Computed values

compound & case & theory & remark & (+1/-1) transition level below the conduction band [eV] & +1/-1 defect level depth below the conduction band edge (positive = below E$_C$), after any hop to a lower-energy site in each charge state [eV] \\
\hline
interstitial H in amorphous In-Ga-Sn-Zn oxide (In:Ga:Sn:Zn = 2:1:1:2) & mean over sites & HSE06 (relaxed in HSE06) & a learned potential made the glass; not checked against measurements; the RPA puts such levels lower in energy; some of its traps are shallow in r2SCAN, and may ionise in a larger cell & -0.81 & -0.82 \\